## ferroelectric orthorhombic HfO2, substitutional hydrogen impurity at the oxygen site, on the 4a site with 4 Hf + 3 O neighbours at a mean 2.33 Å
HSE06 results
remark: the carriers may be the host's own; a further charge may be stable; this method missed its lab check
upper limit of the stable charge-state range: 1 e
minimum stable charge q_min: -1 e

## SnZn2O4 (space group P4_122), substitutional lanthanum impurity at the zinc site, on the 4c site with 4 O neighbours at a mean 1.99 Å
DD-RSH-CAM results
remark: a further charge may be stable; this method missed its lab check
upper limit of the stable charge-state range: 1 e
minimum stable charge q_min: 0.00 e

## Al7GaN8 (space group Cm), substitutional phosphorus impurity at the gallium site, an ordered alloy
DD-RSH-CAM results
remark: a further charge may be stable
upper limit of the stable charge-state range: 2 e
minimum stable charge q_min: 0.00 e

## vacancy of N in free-standing monolayer h-BN
dielectric-dependent range-separated hybrid r²SCAN results
largest stable q (signed): 1 e
most negative thermodynamically stable charge: -1 e

## α-Sb2Te3, substitutional phosphorus impurity at the tellurium site, on the 6c site with 3 Sb neighbours at a mean 3.00 Å
DD-RSH-CAM results
remark: this method missed its lab check
upper limit of the stable charge-state range: 0.00 e
minimum stable charge q_min: -1 e

## alpha-Al2O3 (space group R-3c), substitutional zinc impurity at the aluminum site
DD-RSH-CAM results
remark: a lower state may be missing; a further charge may be stable; this method missed its lab check
upper limit of the stable charge-state range: 1 e
minimum stable charge q_min: -1 e

## zinc-blende CdS (space group F-43m), Sb on S's site
HSE06 results
remark: a further charge may be stable; a charge may not be stable; not checked against measurements
upper limit of the stable charge-state range: 5 e

## GaInZnO4 (space group R3m), substitutional phosphorus impurity at the zinc site
r²SCAN with HSE06 band edges results
remark: a further charge may be stable
upper limit of the stable charge-state range: 3 e
minimum stable charge q_min: 2 e